Computed values

Q: What does transition-state theory on rev-vdW-DF2//r2SCAN+rVV10 give for the reaction O-H* + MoF6 → O-MoF5* + HF at a full inhibitor layer of acetic acid (bound by AcOH + OH* → C2H3O2* + H2O; 5.4 per nm²) on amorphous Al2O3 with 7.2 OH per 100 Å² of surface (cell footprint 1.11 nm², gas pressure set to 10 Pa) (remark: not checked against measurements; from a constrained structure, not a true saddle; its electronic state is in doubt; one patch of a glass that a learned potential made; the constraint may raise the top; the reference layer relaxed to a lower form; the slab has a lower form; the true top may be higher; with estimated vibrations)?
A: The log10 of the net rate per site in s⁻¹, ignoring competing reactions (250 °C) is -26.8, the log10 of the net rate per site in s⁻¹, ignoring competing reactions (400 °C) is -21.1 and the log10 of the net rate per site in s⁻¹, ignoring competing reactions (550 °C) is -17.4.

Q: What does transition-state theory on optB88-vdW//r2SCAN+rVV10 give for the reaction MoOF4 → MoOF3* + F* at a full inhibitor layer of acetylacetone (enol) (bound by Hacac → C5H7O2* + ½ H2; 3.3 per nm²) on clean (110) surface of molybdenum (cell footprint 1.54 nm², gas pressure set to 10 Pa) (remark: not checked against measurements; each molecule is taken to wait as the bound ion; from a constrained structure, not a true saddle; other bonds change too; the adsorbed precursor is ionized, so this holds only at about one per cell; the product can fall back, so it assumes a further step that takes 1 s; the top may be a constrained point on the way into the layer; with estimated vibrations)?
A: The log10 of the net rate per site in s⁻¹, ignoring competing reactions (250 °C) is -7.4, the log10 of the net rate per site in s⁻¹, ignoring competing reactions (400 °C) is -8.6 and the log10 of the net rate per site in s⁻¹, ignoring competing reactions (550 °C) is -9.4.

Q: What does transition-state theory on rev-vdW-DF2//r2SCAN+rVV10 give for the reaction C6H4N3* + H2O → benzotriazole + OH* at a full inhibitor layer of benzotriazole (bound by benzotriazole → C6H4N3* + ½ H2; 4.7 per nm²) on clean (111) surface of copper (cell footprint 1.48 nm², gas pressure set to 10 Pa) (remark: r2SCAN+rVV10 missed its lab check on layers' densities and losses; includes a rearrangement of the surface; other bonds change too)?
A: The log10 of the net rate per site in s⁻¹, ignoring competing reactions (150 °C) is -2.4, the log10 of the net rate per site in s⁻¹, ignoring competing reactions (250 °C) is -0.6, the log10 of the net rate per site in s⁻¹, ignoring competing reactions (350 °C) is 0.5 and the log10 of the net rate per site in s⁻¹, ignoring competing reactions (450 °C) is 1.3.

Task: estimate the transition-state theory on r2SCAN+rVV10 result for the reaction [C11H19O2]* + RuO4 → [C11H19O2]O2RuO2* at a full inhibitor layer of 2,2,6,6-tetramethyl-3,5-heptanedione (enol) (bound by Hthd + OH* → C11H19O2* + H2O; 1.4 per nm²), less one molecule per cell, on amorphous SiO2 with 4.1 OH per nm² (1.45 nm² cell, gas at 10 Pa) (remark: not checked against measurements; an unconfirmed saddle; one patch of a glass that a learned potential made; other bonds change too; the product can fall back, so it assumes a further step that takes 1 s; the slab has a lower form; with estimated vibrations).
Answer: log10 of the net rate per site in s⁻¹, ignoring competing reactions (150 °C) 1.9, log10 of the net rate per site in s⁻¹, ignoring competing reactions (250 °C) 1.2 and log10 of the net rate per site in s⁻¹, ignoring competing reactions (350 °C) -0.7